{"formula": "4H-SiC", "case": "O–P complex (O(i)–P(C)), 4H polytype, charge -1, Cs symmetry, atom: the defect's O, with 3 Si as neighbours", "xc": "r2SCAN", "remark": "the structure may be metastable in r2SCAN", "single-atom spring constant k_max along the stiffest direction with all other atoms clamped [eV/Å²]": 39.8, "on-site force constant along the intermediate principal axis (all other atoms fixed) [eV/Å²]": 31.8, "minimum principal value of the onsite force-constant tensor Φii (all other atoms clamped) [eV/Å²]": 16.4}
{"formula": "diamond cubic Si", "sg": "Fd-3m", "case": "Pt–N complex (PtSi–NSi), charge +1, C3v symmetry, atom: the defect's N, with 3 Si and 1 Pt as neighbours", "xc": "r2SCAN", "single-atom spring constant k_max along the stiffest direction with all other atoms clamped [eV/Å²]": 13.9, "on-site force constant along the intermediate principal axis (all other atoms fixed) [eV/Å²]": 13.8, "minimum principal value of the onsite force-constant tensor Φii (all other atoms clamped) [eV/Å²]": 6.44}
{"formula": "monoclinic HfO2", "case": "O–H complex (O(i)–H(i)), charge +1, at a 3-fold site of O, C1 symmetry, atom: the defect's H, with 1 O and 1 Hf as neighbours", "xc": "r2SCAN", "single-atom spring constant k_max along the stiffest direction with all other atoms clamped [eV/Å²]": 43.5, "on-site force constant along the intermediate principal axis (all other atoms fixed) [eV/Å²]": 2.83, "minimum principal value of the onsite force-constant tensor Φii (all other atoms clamped) [eV/Å²]": 2.38, "harmonic zero-point energy difference (H minus D) [meV]": 90}
{"formula": "beta-Si3N4", "case": "C-for-Si substitution (CSi), charge +1, Cs symmetry, atom: the defect's C, with 3 N as neighbours", "xc": "r2SCAN", "single-atom spring constant k_max along the stiffest direction with all other atoms clamped [eV/Å²]": 51.8, "on-site force constant along the intermediate principal axis (all other atoms fixed) [eV/Å²]": 46.2, "minimum principal value of the onsite force-constant tensor Φii (all other atoms clamped) [eV/Å²]": 15.8}